formula	space group	case	functional	remark	result
Cu2ZrSSeTe	C2/m	-	PET-OMAD-S+D3(BJ) (machine-learned potential)	-	Hill shear modulus 22.20 GPa; Hill-averaged Young's modulus 58.17 GPa; Poisson's ratio (Hill) 0.310; longitudinal wave speed cL in a polycrystal 3.622 km s⁻¹; polycrystalline shear wave velocity 1.901 km s⁻¹; Debye characteristic temperature from elastic data 231.0 K
Rh3Ga2Al2	R-3m	(0001) surface, 20.2 Å film	r²SCAN	-	surface formation energy 1.28 J m⁻²
TiCoAl2 intermetallic	R-3m	(11-20)-oriented surface, film 5.5 angstroms in thickness	r²SCAN+rVV10	doubtful: it includes the strain energy of another functional's geometry	surface formation energy 1.73 J m⁻²
Ag2ZnIn	I4/mmm	Au substituting for Ag, 1 in 16	r²SCAN	-	energy of substitution -0.32 eV